r2SCAN gives CoMoTiHf [P4mm] a nearest-neighbour bond length d(Ti–Co) of 2.69 Å, a nearest-neighbour bond length d(Ti–Mo) of 2.70 Å and a nearest-neighbour bond length d(Hf–Co) of 2.74 Å. r²SCAN+U+rVV10 predicts that Fe<sub>2</sub>CuRbBr<sub>8</sub> [C2/m] has a separation of the two highest valence bands in the VBM spin channel of 0.05 eV. HSE06 gives CrCa<sub>2</sub>SrF<sub>8</sub> [Pmmm] a calculated smallest valence-to-conduction band separation at the same k-point of 3.99 eV. r2SCAN gives Ti<sub>4</sub>PN<sub>2</sub>S [P-6m2] an imaginary dielectric function ε<sub>2</sub> (interband only) at 0.5 eV of 34, an imaginary dielectric function ε<sub>2</sub> (interband only) at 0.75 eV of 37, an imaginary dielectric function ε<sub>2</sub> (interband only) at 1 eV of 32, an imaginary dielectric function ε<sub>2</sub> (interband only) at 1.25 eV of 34, an imaginary dielectric function ε<sub>2</sub> (interband only) at 1.5 eV of 30 and an imaginary dielectric function ε<sub>2</sub> (interband only) at 2 eV of 19. r2SCAN predicts that SrCu3Ge2 [C2/m] has an average Bader volume of Sr of 19.1 Å3, an average Bader volume of Cu of 14.3 Å3 and an average Bader volume of Ge of 22.0 Å3. r2SCAN predicts that Ir<sub>6</sub>Sr<sub>4</sub>O<sub>19</sub> [I23] has a compression modulus of 112 GPa. r²SCAN+rVV10 shifted to the HSE06 gap predicts that Ga<sub>2</sub>TeSe<sub>2</sub> [I4<sub>1</sub>md] has a long-wavelength refractive index of 2.58, a clamped-ion dielectric permittivity ε(∞) of 6.66, a RI at 589 nm of 2.78, a birefringence in the long-wavelength limit of 0.001, a birefringence (λ = 589 nm) of 0.021 and a threshold energy for direct absorption of 1 per micrometer of 2.84 eV. r2SCAN gives In<sub>2</sub>Ag<sub>2</sub>MgLa [P-3m1] a lightness (L*) of 77, a colour parameter a* of -2, a CIELAB b* of 1 and a chroma in the CIE L*a*b* colour space of 2. r2SCAN predicts that Nb4CrSi3 [I4/mcm] has a d(log moment)/d(log volume) of 1.91 and an inverse volume compressibility of 187 GPa. r2SCAN predicts that Y2NiIr3Ge4 [P-4m2] has a principal component of the electric field gradient at the yttrium site of 4.29 ×10²¹ V/m², an asymmetry parameter η of the Y EFG tensor of 0.29, a principal component of the electric field gradient at the nickel site of -2.79 ×10²¹ V/m², an asymmetry parameter η of the Ni EFG tensor of 0.00, a magnitude of the Ni quadrupole coupling constant of 10.9 MHz and a highest ν<sub>NQR</sub>(Ni) of 5.46 MHz. r2SCAN gives AlAu<sub>6</sub>Mg<sub>8</sub> [R-3] a 11 component of the elastic stiffness tensor in Voigt notation of 120 GPa, a 12 component of the elastic stiffness tensor in Voigt notation of 62.7 GPa, a 13 component of the elastic stiffness tensor in Voigt notation of 51.1 GPa, a 33 component of the elastic stiffness tensor in Voigt notation of 131 GPa, a 44 component of the elastic stiffness tensor in Voigt notation of 41.4 GPa and a 14 component of the elastic stiffness tensor in Voigt notation of 0.2 GPa. r²SCAN+U predicts that UBa<sub>6</sub>O<sub>8</sub> [Fm-3m] has a reflectance trough wavelength of 620 nm and a reflectance at the dip of 4 %.